First-principles data

Task: estimate the r²SCAN+rVV10 result for the (010) face of cesium rubidium bismuth telluride (Cs2RbBiTe3) (Pnma, #62) (remark: perhaps lowered by a distortion).
Answer: surface energy γ 0.18 J/m²

Q: What does r²SCAN give for the intermetallic Zr8Tc(11-23) surface (R32, #155) (remark: perhaps lowered by a distortion)?
A: The surface energy γ is 1.49 J/m².

Task: estimate the HSEsol result for zinc iron selenide (ZnFeSe2) (R3m, #160) (remark: the magnetic order is undecided).
Answer: magnetic moment per atom 0.00 Bohr magnetons per atom

Q: What does Boltzmann equation in r²SCAN+rVV10 give for ordered Mg0.5Cd0.5Sb2 (F222, #22) (temperature: 300)?
A: The average κ_L at 300 K (BTE, r2SCAN) is 1.78 W/(m K), the minimum principal component of κ_ph(300 K) from the BTE at the r²SCAN level is 1.52 W/(m K), the ratio of maximum to minimum directional lattice thermal conductivity at 300 K from the Boltzmann transport equation with the r2SCAN functional is 1.46, the r2SCAN BTE mode-averaged phonon linewidth normalized by frequency at 300 K is 1.58 % and the off-diagonal fraction κ_OD/κ_L at 300 K (BTE, r2SCAN) is 6.22 %.

Q: What does perturbation theory (r²SCAN) give for BiSiSe3 (R-3) (temperature: 600, bands: hse06, carriers: electrons, doping: 19)?
A: The electronic relative permittivity ε_el provided to AMSET is 9.6.

Task: estimate the strained cells' levels (r²SCAN, without spin-orbit coupling) result for zinc antimonide (Zn13Sb10) (C2, #5) (temperature: 600, bands: hse06, carriers: holes, doping: 19).
Answer: deformation potential constant for holes 1.5 eV

Task: estimate the Boltzmann equation in r²SCAN+U result for LiFeInWO6 (P1, #1) (temperature: 300).
Answer: mean phonon Γ/ω at 300 K (r2SCAN+U BTE) 2.91 % and relative contribution of phonon coherences to the lattice thermal conductivity at 300 K (BTE, r2SCAN+U) 8.78 %

Q: What does r²SCAN give for SnSi2N2 (Cmc21)?
A: The compression modulus is 101 GPa.

Task: estimate the r²SCAN with the coupling to phonons result for intermetallic Sc3Zr4Tc16Zn (P3m1, #156).
Answer: γ (r2SCAN, with SOC correction if any) 116.72 mJ/(mol K²)

Q: What does rev-vdW-DF2 give for titanium disulfide (Cmce, #64)?
A: The formation energy per atom is -1.38 eV per atom.
Measurements on TiS2 (P-3m1) find a formation enthalpy of -400.8 kJ/mol, or -1.385 eV/atom (298.15 K).

Q: What does an NMR calculation (GIPAW in r²SCAN-L) give for BaPdF4 (P42/mmc) (element: F)?
A: The Ω(¹⁹F) is 488 ppm.

Q: What does r²SCAN give for Sc4Pt3Au (Im-3m)?
A: The calculated density is 11.04 g/cc, the decomposition energy (negative if stable) is 18 meV per atom, the E_coh per atom is 5.74 eV per atom and the electronic DOS g(E_F) is 0.58 per eV per atom.

Task: estimate the r²SCAN+rVV10 result for ZrNbS4 (P-3m1) (remark: the magnetic order is undecided).
Answer: max. atomic moment 0.38 μB, spontaneous magnetization 0.05 T, abs((N_↑ − N_↓)/(N_↑ + N_↓)) at E_F 13 % and energetic preference for ferromagnetism over the lowest-lying alternative ordering 0.0 meV per magnetic atom

Q: What does r²SCAN give for intermetallic PaOs2 (C2221, #20)?
A: The magnetic moment per atom is 0.00 Bohr magnetons per atom.

Task: estimate the r²SCAN+U result for potassium titanium tungsten oxide (K2TiW3O12) (Pn-3m, #224).
Answer: magnetic moment per atom 0.00 Bohr magnetons per atom

Q: What does isotropic Eliashberg theory in r²SCAN give for intermetallic TiNb2Cu (P4/nmm, #129) (spin-orbit: if heavy)?
A: The isotropic Migdal–Eliashberg critical temperature is 14.7 K.